Computed values

wurtzite gallium nitride (space group P6₃mc), Cd-on-Ga substitution neighboring a Li interstitial defect (Cd_Ga–Liᵢ), charge +1, spin 1/2, about Cs symmetry, nucleus: Ga with 4 N at 1.94 to 1.95 Å, 3.49 Å from the atom with the most spin by DD-PBE0 on HSE06 geometries → quadrupole coupling eQVzz/h of ⁶⁹Ga -1.92 MHz, net spin on the atom (in its Voronoi cell) -0.002 electrons
bixbyite In2O3 (space group Ia-3), Al on In's site next to Mo on In's site, charge +3, on the In site with 6 O at 2.18 Å and the In site with 6 O at 2.13 to 2.23 Å, atom: Mo with 6 O at 1.82 to 2.18 Å, part of the defect by HSE06 ΔSCF on r2SCAN geometries (remark: such values missed their lab check, which had only other elements) → core-level Mo 3d binding-energy shift (relative to Mo on In's site at charge +3) -0.10 eV
w-aluminum nitride, O interstitial defect (Oᵢ), μ_tot(q = -1) = 1 μB, μ_tot(q = -2) = 0 μB, q = -1 in a metastable atomic configuration by r2SCAN meta-GGA (remark: one charge is never the lowest (negative U); such values missed their lab check) → emission width at 0 K (electron capture at charge -1) 0.70 eV, emission width at 0 K (hole capture at charge -2) 0.43 eV
monoclinic (P21/c) HfO2 with Ba on 3.12% of the cation sites and Ta on 6.25% of the cation sites, stress-free, one quasi-random Hf29Ta2BaO64 cell by r2SCAN+rVV10 (remark: not checked against measurements) → computed band gap (counting any defect levels) 3.8 eV
N₂H₄ adsorbed on the Mo(321) surface precovered with 1.2 × 10^14 C₆H₆/cm², lateral cell area: 1.67 nm² by rev-vdW-DF2 (remark: this method missed its lab check on clean surfaces; the clean surface's cell may differ in width) → change in adsorption energy from the clean surface (positive if weaker) 0.13 eV
an O vacancy with added F near the interface of Hf0.5Zr0.5O2/SiO2 on Si(001), 0.1 Å into the amorphous Hf0.5Zr0.5O2 from interface 2, the first interface of SiO2 with Hf0.5Zr0.5O2 by HISS (remark: one site in one model; the defect moves or rebonds away from this site; includes a wider rearrangement of the stack; a lower state of another sort isn't counted; a lower structure may be missing; not checked against measurements) → binding energy (positive if bound) relative to a free F atom (Fermi level at the VBM of Si) 4.84 eV, binding energy (positive if bound) relative to a free F atom (Fermi level at mid-gap of Si) 5.54 eV
amorphous In-Zn oxide (In:Zn = 1:5), Zn atom (bonded to 5 O; 3.30 Å from the defect) at interstitial H (charge -1; as H on metal; nearest metals Zn at 1.7 Å, Zn at 1.7 Å, Zn at 1.7 Å, Zn at 3.3 Å and Zn at 3.4 Å) by LAK on r2SCAN geometries (remark: such values missed their lab check; a learned potential made the glass; usually not the lowest form at this charge; the sign means little, as η is near 1) → quadrupole coupling C_Q of ⁶⁷Zn -8.1 MHz
the gas-phase abstraction Si(CH3)3(N(CH3)2) + O → Si(CH3)3(N(CH2)(CH3)) + OH by PBE0-D3(BJ)//ωB97X-D3(BJ) → reaction enthalpy at 298 K -58.1 kJ/mol
alpha-aluminum oxide, Hf-on-Al substitution neighboring a Hf-on-Al substitution (Hf_Al–Hf_Al), charge-state-specific ground-state geometry by HSE06 hybrid DFT (remark: the supercell may bias an open shell's anisotropy; not checked against measurements) → slope of the formation energy with tensile biaxial strain in the (001) plane (charge +1, Fermi level at the valence band top) -557 meV/%, slope of the formation energy with tensile strain under uniaxial stress along [100] (charge +1, Fermi level at the valence band top) -195 meV/%
zinc-blende gallium arsenide (space group F4̄3m), C-on-As substitution neighboring a Te-on-As substitution (C_As–Te_As), net charge 0 e by r2SCAN meta-GGA → Bader charge of Ga (mean over 2 atoms 5.1 Å from the defect's centre) 0.67 e, Bader charge of As (mean over 4 atoms 5.2 Å from the defect's centre) -0.68 e, Bader charge of As (one atom 5.9 Å from the defect's centre) -0.67 e, Bader charge of As (one atom 6.1 Å from the defect's centre) -0.66 e
monoclinic zirconium dioxide, C-on-O substitution neighboring a N-on-O substitution (C_O–N_O), charge 0, spin 1/2, on the O site with 4 Zr at a mean 2.21 Å and the O site with 3 Zr at a mean 2.09 Å, about C1 symmetry, nucleus: Zr with 5 O at 2.05 to 2.20 Å, 1 N at 2.11 Å and 1 C at 2.17 Å, 2.11 Å from the atom with the most spin by PBEsol on HSE06 geometries (remark: this charge is never the stable one) → net spin on the atom (in its Voronoi cell) 0.005 electrons
In-Ga-O in the amorphous phase (In:Ga at. ratio 3:1), O atom (bonded to 4 In; 3.34 Å from the defect) at an O vacancy (charge +2; the missing O was bonded to 3 In and 1 Ga; nearest metals In at 2.1 Å, Ga at 2.4 Å, In at 2.5 Å, In at 2.7 Å and Ga at 3.3 Å) by LAK on r2SCAN geometries (remark: such values missed their lab check; a learned potential made the glass) → quadrupole coupling C_Q of ¹⁷O -2.18 MHz